Sn2CGe [R3m] by DFT-PBE => density of states within about 0.2 eV of the Fermi level 0.181 states/eV per atom
NdLaSe6, two-dimensional structure, on the lattice of NdLaTe6 by DFT-PBEsol => density of states within about 0.2 eV of the Fermi level 0.858 states/eV per atom, spin polarisation near the Fermi level 54.65 %, largest spin moment on one atom 3.050 μB
Sc2YN3 [P-3m1] by PW91 => density of states within about 0.2 eV of the Fermi level 0.023 states/eV per atom
TiW [Cmmm], +3.6% uniaxial strain along [001], other dimensions held by DFT-PBE => density of states within about 0.2 eV of the Fermi level 1.500 states/eV per atom, mean Fermi velocity 3.740 10⁵ m/s, energy relative to the unstrained cell 16.48 meV/atom, uniaxial stress, positive in tension 9.396 GPa